DFT results

Within r2SCAN+SOC, the (10-10) surface of La₂Sc in R32 (3.6 Å film) is found to have a mean density of states in a window of roughly ±0.2 eV centred on EF of 2.228 states/eV per atom.
The (11-20) surface of Mg4Ag3Sn in R-3m (9.5 Å film) was studied in HSEsol (remark: doubtful), where its mean density of states in a window of roughly ±0.2 eV centred on EF equals 0.307 states/eV per atom.